Ge(111), with one H on each top Ge atom, etch step (*Ge)GeCl3 + Cl(g) → *Ge• + GeCl4(g) (Cl• breaking the last Ge-Ge back bond; once the site has reacted with 2 HCl), 1.25 nm² cell by RPBE//r2SCAN+rVV10 (remark: r2SCAN+rVV10 missed its lab check on barriers; a barrierless path may exist; semilocal DFT tends to lower or remove radicals' barriers; without the halogen atom's spin-orbit coupling) => relative energy of the transition state, with the separated reactants as zero -0.02 eV
amorphous MgAl2O4, reaction Al-O + HF → Al-F + H-O of one molecule with one Al-O bond, at one 1.76 Å bond picked for a low transition state, with the attacked Al bonded to 4 O, and the leaving O to 2 Al and 1 Mg at angles of 109° and 151° to the bond by r2SCAN+rVV10 (remark: barely checked against measurements; a learned potential made the glass; other bonds change too; probably about 0.2 eV too low, to judge by coupled cluster on molecules; the search is unsure in glasses with a metal; the attacked bond doesn't fully break; a higher saddle may lie on the way) => TS energy (relative to the isolated molecule and bare glass) -0.50 eV
HfSiO4 (amorphous), reaction Si-O + NH3 → Si-NH2 + H-O of one molecule with one Si-O bond, one bond selected for low ETS, r = 1.6 Å, CN(attacked Si) = 4 O, CN(leaving O) = 2 Si, θ(Si–O–Si) = 130° by r2SCAN+rVV10 (remark: barely checked against measurements; a learned potential made the glass; probably about 0.2 eV too low, to judge by coupled cluster on molecules; the search is unsure in glasses with a metal; the attacked bond doesn't fully break) => TS energy (relative to the isolated molecule and bare glass) 0.24 eV
Hf2Si2O5N2 (amorphous), reaction Si-N + H2 → Si-H + H-N of one molecule with one Si-N bond, at one 1.68 Å bond picked for a low transition state, with the attacked Si bonded to 2 O and 2 N, and the leaving N to 2 Si and 1 Hf at angles of 121° and 128° to the bond by PBE0-D3(BJ) on r2SCAN+rVV10 geometries (remark: barely checked against measurements; a learned potential made the glass; other bonds change too; probably about 0.2 eV too low, to judge by coupled cluster on molecules; the search is unsure in glasses with a metal; the attacked bond doesn't fully break) => TS energy (relative to the isolated molecule and bare glass) 1.32 eV